Simulation summary

When Tc substituting for Zn in wurtzite zinc(II) oxide (charge +3, spin 1, about C3v symmetry, nucleus: Zn with 4 O at 1.90 to 2.24 Å, 3.11 Å from the atom with the most spin, mean of 3 alike) is calculated with PBEsol on HSE06 geometries (remark: the isotropic part lacks core polarization), the isotropic hyperfine coupling constant of ⁶⁷Zn is 10.6 MHz and the ⁶⁷Zn anisotropic hyperfine constant b (A∥ = a + 2b) is 0.44 MHz.